DFT results

r²SCAN+rVV10 predicts that a free-standing (101) film of 6 cation layers cut from tetragonal (P42/nmc) Hf0.5Zr0.5O2 (indexed on a 3.6 × 3.6 × 5.2 Å cell, Hf and Zr in alternate planes, bare, doped with 1 Mg for Hf and 1 O vacancy per 45 Å² cell, dopants in the second cation layer) (remark: not checked against measurements; the doped film is only metastable) has an effective coordination number averaged over Mg sites of 6.1, an average nearest-neighbor bond length of Mg of 2.160 angstrom, an average atoms-in-molecules (AIM) charge on magnesium of 1.72 e, a minimum Mg–oxygen vacancy separation of 4.18 angstrom and a mean change in the vectors of bonds distant from the dopant sites of 0.01 angstrom.